Computed values

| Compound | Space group | Case | Method | Remark | Result |
|---|---|---|---|---|---|
| intermediate in the aqueous cleavage of the Si-Si bond of Si(OH)3-SiH3 (a cluster model of silicon) by HF with H3O⁺ | - | 3 further explicit waters, etchant at 1 mol/L, its parts already together, associative path; at this point: adduct | B3LYP-D4/C-PCM | - | Si-Si bond distance (bond to the leaving group) 2.355 Å; interatomic distance between Si and F in the new bond 1.762 Å; ∠(new bond, bond to LG) 86 degrees |
| bond scission of adsorbed CF4 that gives CF3* and F* on iridium (111) | - | - | r2SCAN+rVV10//rev-vdW-DF2 | the same calculation in rev-vdW-DF2 missed its lab check | activation barrier relative to the adsorbed reactant 2.04 eV; E_TS relative to the gas-phase reactant 1.79 eV |
| gas-phase dissociative ionization e⁻ + SiF4(NHMe2) → SiF3(NHMe2)⁺ + F + 2 e⁻ | - | - | B2GP-PLYP-D3(BJ)//ωB97X-D3(BJ) | not checked against measurements | thermochemical threshold at 0 K 11.73 eV |
| 2-atom tungsten cluster supported on bare β-Si3N4(0001) | - | lowest form found, unreacted with the surface | rev-vdW-DF2 | the same calculation in r2SCAN+rVV10 missed its lab check; an atom lies within the surface; rests on an intact structure that is metastable against reacting with the surface; the surface is metastable, as it has a lower form | −E_form per atom of the adsorbed cluster, relative to isolated adatoms (positive = stable) 0.23 eV; ΔE for detaching one adatom to infinite separation on the surface 0.46 eV; E/atom above the bulk metal 1.44 eV; per-atom atomisation energy of the adsorbed cluster into gas-phase atoms, leaving the clean slab 7.29 eV |
| organosilicate glass (SiCOH) with CH2 as a quarter of its bridges (modelled as Si32C16O48H32) | - | one N2 molecule, at one cell's bottleneck, in a ring of 9 Si, 3 C and 6 O atoms, centred 0.67 Å from the nearest atom of the undisturbed glass, closest contact N to H 2.25 Å | transition-state theory on r2SCAN+rVV10 | not checked against measurements; the glass is a bond-switching model; uncertain by an order of magnitude or more; a real film may be far more permeable | decimal logarithm of the permeability P (mol m⁻¹ s⁻¹ Pa⁻¹) of that simulation cell in the dilute-gas limit at 25 °C -33.9; decimal logarithm of the permeability P (mol m⁻¹ s⁻¹ Pa⁻¹) of that simulation cell in the dilute-gas limit at 200 °C -26.9; decimal logarithm of the permeability P (mol m⁻¹ s⁻¹ Pa⁻¹) of that simulation cell in the dilute-gas limit at 400 °C -23.3 |
| electron-induced heterolytic cleavage CrOCl3 → CrOCl2⁺ + Cl⁻ in the gas phase | - | - | r2SCAN-D4//ωB97X-D3(BJ) | not checked against measurements | thermochemical threshold at 0 K 9.20 eV |
| gas-phase reaction RuI3 + NH3 → RuI2(NH2) + HI | - | - | transition-state theory on r2SCAN-D4//PBE0-D3(BJ) | not checked against measurements; the saddle lies below the separated products; the products need a change of spin; the barrier from the reactants' complex may be much higher | log10(k′/s⁻¹), with k′ the pseudo-first-order rate constant at 100 Pa co-reactant and 200 °C -5.8; log10(k′/s⁻¹), with k′ the pseudo-first-order rate constant at 100 Pa co-reactant and 300 °C -4.2; log10(k′/s⁻¹), with k′ the pseudo-first-order rate constant at 100 Pa co-reactant and 400 °C -3.1 |
| antipolar orthorhombic (Pbca) HfO2 with Ce on 6.25% of the cation sites | - | clamped to the polar phase's (111) plane at -3% biaxial strain, in its own lowest orientation, one quasi-random Hf30Ce2O64 cell | r2SCAN+rVV10 | - | effective CN of Ce 6.7; mean bond distance of Ce to its bonded neighbours 2.234 Å; effective CN of Hf 6.8; mean bond distance of Hf to its bonded neighbours 2.114 Å; effective CN of O 3.4; mean bond distance of O to its bonded neighbours 2.118 Å |
| one B atom filling a monovacancy 4.2 Å beneath the Ru(0001) surface | - | - | r2SCAN+rVV10 on rescaled rev-vdW-DF2 geometries | the same calculation in rev-vdW-DF2 missed its lab check on pure metals | substitution energy E_sub with BH3 gas minus 3/2 H2 as the B reservoir and solid Ru as the Ru reservoir 1.09 eV |
| hydrogen interstitial in low-density a-InGaZnO4 with a density of 5.53 g cm⁻³ | - | 168-atom sample no. 8, Fermi level at the conduction band minimum, against ½H2 | HISS | a learned potential made the glass; not checked against measurements; includes a lasting rearrangement of the glass | formation energy of a hydroxyl with two nearby trapped electrons at the most stable site in charge state -1 -0.72 eV |
| O vacancy with added S near the amorphous SiO2/amorphous InGaZnO4 interface (model 2) | - | 0.4 Å into the amorphous SiO2 from interface 1 | r2SCAN | one site in one model; includes a wider rearrangement of the stack; not checked against measurements | energy gain on capture of a free S atom (positive if bound) without change of the charge state +2 3.45 eV; energy gain on capture of a free S atom (positive if bound) without change of the charge state +1 3.89 eV; energy gain on capture of a free S atom (positive if bound) without change of the charge state 0 4.45 eV; binding energy E_b referenced to an isolated S atom, positive for a bound state, for the Fermi level at the valence band maximum of amorphous InGaZnO4 3.45 eV; binding energy E_b referenced to an isolated S atom, positive for a bound state, for the Fermi level at the middle of the amorphous InGaZnO4 band gap 4.45 eV; E_b(S) at E_F = E_C of a-InGaZnO4 (vs. free S atom, E_b > 0 means bound) 4.45 eV |
| Ce-alloyed polar Pca2₁ HfO2 with Ce on 6.25% of cation sites | - | stress-free, one quasi-random Hf30Ce2O64 cell, uniform polarization reversal with oxygen crossing the cation planes, through Pbcm | HSE06 on r2SCAN+rVV10 geometries | not checked against measurements | ferroelectric switching barrier 194.2 meV per formula unit |
| amorphous 3:2:1 indium-gallium-zinc oxide | - | Ga atom (neighbours O at 1.84, 1.84 and 1.88 Å; H at 1.59 Å; nearest metal Ga at 3.00 Å; 1.59 Å from the defect) at an O vacancy holding two H (charge 0; as two H on metals; the missing O was bonded to 2 In, 1 Ga and 1 Zn; nearest metals Zn at 1.9 Å, Ga at 2.1 Å, In at 2.5 Å, In at 3.1 Å and In at 3.6 Å) | LAK on r2SCAN geometries | such values missed their lab check; a learned potential made the glass | NQCC C_Q for Ga-71 25.4 MHz; η_Q 0.27 |
| 4H-silicon carbide | P63mc, hexagonal | Be atom occupying a Si lattice site, 4H polytype, hexagonal (h) Si site, charge -2 | PBEsol | - | on-site IFC of Be (softest axis) 10.1 eV/Å²; intermediate principal on-site spring constant k_mid of beryllium 10.7 eV/Å²; on-site force constant of Be along the stiffest direction 10.7 eV/Å² |
| Ne–I pair (neutral atoms, isolated) | - | lowest electronic state found, spin-unrestricted | scalar-relativistic r2SCAN | - | number of spin-up minus spin-down electrons with the atoms 0.2 Å apart 3; number of spin-up minus spin-down electrons with the atoms 0.25 Å apart 3; number of spin-up minus spin-down electrons with the atoms 0.3 Å apart 1; number of spin-up minus spin-down electrons with the atoms 0.35 Å apart 1; number of spin-up minus spin-down electrons with the atoms 0.4 Å apart 1; number of spin-up minus spin-down electrons with the atoms 0.45 Å apart 1 |
| RhCl(PF3)* dissociation into RhCl* and PF3* on N-precovered Rh(111) (6.0 N/nm²) | - | 1.01 nm² cell | harmonic transition-state theory on r2SCAN+rVV10//rev-vdW-DF2 | the same calculation in rev-vdW-DF2 missed its lab check on clean surfaces' barriers; the layer rearranges into a lower form than its reference; the layer has a lower arrangement that the search missed; the slab's lower magnetic state isn't used | log10 of the backward rate constant in site⁻¹ s⁻¹ at 300 °C and unit coverages 1.3 |
| the gas-phase dissociative electron attachment e⁻ + CFClBrI → CFClBr + I⁻ | - | - | PBE0-D3(BJ)//ωB97X-D3(BJ) | not checked against measurements | thermochemical threshold at 0 K -1.19 eV |
| surface-bound CH3NCH2 on silicon-terminated tetragonal MoSi2(112) | - | - | RPBE//rev-vdW-DF2 | the same calculation in rev-vdW-DF2 missed its lab check on binding energies | adsorption free energy in the harmonic approximation at 200 °C and 10 Pa 0.53 eV; adsorption free energy in the harmonic approximation at 300 °C and 10 Pa 0.80 eV; adsorption free energy in the harmonic approximation at 400 °C and 10 Pa 1.07 eV |
| SiMe3(OMe) adsorbed on bare θ-TaN(0001), ending in Ta | - | coverage 1.12 per nm², intact | r2SCAN+rVV10 | the surface is metastable, as it has a lower form; at best metastable, as a reacted form is lower in r2SCAN+rVV10 | sum of the net atomic Bader charges over the adsorbate -0.42 e; change in surface work function due to the adsorbate -1.52 eV |
| SiI3 adsorbed on Ru/Si-terminated CsCl-type RuSi(110) | - | - | rev-vdW-DF2 | this method missed its lab check | energy of formation from HI(g), SiH4(g) and H2(g) -4.44 eV |
| scission of AlFI2* into AlFI* and I* on γ-TiAl(110) terminated by Al | - | - | r2SCAN+rVV10//rev-vdW-DF2 | the same calculation in rev-vdW-DF2 missed its lab check; the slab's lower magnetic state isn't used | activation barrier relative to the adsorbed reactant 0.21 eV; E_TS relative to the gas-phase reactant -2.35 eV |
| a-SiO2 surface at a coverage of 4.1 OH/nm² | - | band of the antisymmetric Si-O stretch of O bonded to two Si (one mode per cell) at the reacting site after the step O-H* + SiCl4 → O-SiCl3* + HCl, 1.5 nm² cell | rev-vdW-DF2 | such values missed their lab check in r2SCAN+rVV10; one small patch, and a learned potential made the glass; the product may have lower forms | harmonic frequency 1119 cm^-1 |
| InP(110) slab with 6.1 HCl per nm² adsorbed on its originally bare surface | - | 1.47 nm² cell | r2SCAN+rVV10 | a rebuilt layer, which a real surface needn't reach | mean QTAIM (Bader) atomic charge in the starting surface, surface P subsequently bonded to 1 added H -0.86 e; mean Bader charge of surface P bonded to 1 added H, after modification -0.13 e; d_bb(P–In), mean over intact back bonds, before modification, surface P bonded to 1 added H 2.535 Å; d_bb(P–In), mean over intact back bonds, after modification, surface P bonded to 1 added H 2.544 Å |
| aluminum nitride (AlN) | P63mc, hexagonal | wurtzite structure, in compression along [0001], other stresses relaxed | r2SCAN | - | compressive load per unit instantaneous area at 9% axial shortening 18.1 GPa; compressive load per unit instantaneous area at 9.5% axial shortening 17.9 GPa; compressive load per unit instantaneous area at 10% axial shortening 17.4 GPa |
| wurtzite Al0.75Sc0.25N with Ga on 16.7% of the cation sites | - | (0001) film at +2% biaxial strain, one quasi-random Al28Sc12Ga8N48 cell | PBEsol | not checked against measurements | longitudinal bulk acoustic wave velocity along the c axis, open circuit 8.18 km s⁻¹ |
| gas-phase reaction TiCp2(NMe2)2 → TiCp2H(NMe2) + MeN=CH2 | - | - | ωB97M(2)//PBE0-D3(BJ) | not checked against measurements | molar enthalpy of reaction, Δ_rH_m, at 298 K 112.5 kJ mol⁻¹ |
| gas-phase reaction Ru(CO)5 → Ru(CO)4 + CO | - | - | a collision-limit estimate on CCSD(T)//PBE0-D3(BJ) with Lindemann falloff | not checked against measurements | log k upper limit (base 10, k in s⁻¹) at 300 °C and 100 Pa N2 5.1 |
| gas-phase dissociation HfCp2F → HfCp2 + F | - | - | ωB97M-V//ωB97X-D3(BJ) | not checked against measurements; a ground state's spin is unsure | bond strength (BDE, 0 K) 6.89 eV |
| fluorinated w-ZnO(10-10) (11.9 F/nm²) | - | ligand transfer F* + CCl4 → Cl* + CFCl3, which hands Cl to a top Zn atom (originally bonded to 4 F and 1 O), 1.34 nm² cell | transition-state theory on RPBE//r2SCAN+rVV10 | r2SCAN+rVV10 missed its lab check on barriers; a higher saddle may lie on the way; the surface is metastable, as it has a lower form | common logarithm of the reaction frequency per free site in s⁻¹ at 150 °C, gas supplied at 1 Torr -17.4; common logarithm of the reaction frequency per free site in s⁻¹ at 250 °C, gas supplied at 1 Torr -13.7; common logarithm of the reaction frequency per free site in s⁻¹ at 350 °C, gas supplied at 1 Torr -11.1 |
| SiBr2I2(ads) → SiBrI2(ads) + Br(ads) on Si-terminated tetragonal WSi2(112) | - | - | optB88-vdW//rev-vdW-DF2 | not checked against measurements; an adsorbate has partly split; a pose with a barely broken bond is lower | ΔE_r (each adsorbed species calculated separately) -1.05 eV |
| splitting of chemisorbed SiHCl3 into adsorbed SiHCl2 and a chlorine adatom on Si-terminated C54-type TiSi2(111) | - | - | r2SCAN+rVV10//rev-vdW-DF2 | not checked against measurements; an adsorbed state has a lower form, perhaps behind a barrier; a pose with a barely broken bond is lower | ΔE_r (each adsorbed species calculated separately) -0.43 eV |
| hydroxylated rutile-SnO2(110) carrying 4.7 terminal OH nm⁻² and 4.7 bridging OH nm⁻² | - | reaction OH* + CF3COOH → O2CCF3* + H2O (surface group's replacement), 1.29 nm² cell | transition-state theory on rev-vdW-DF2//r2SCAN+rVV10 | not checked against measurements; sensitive to the slab's thickness | log10 of the number of barrier crossings per second per free site from the gas at 1 Torr, 100 °C -2.9; log10 of the number of barrier crossings per second per free site from the gas at 1 Torr, 200 °C -2.4; log10 of the number of barrier crossings per second per free site from the gas at 1 Torr, 300 °C -2.1; log10 of the number of barrier crossings per second per free site from the gas at 1 Torr, 400 °C -1.8; log10 of the rate constant in s⁻¹ from the adsorbed state at 100 °C -0.3; log10 of the rate constant in s⁻¹ from the adsorbed state at 200 °C 2.3 |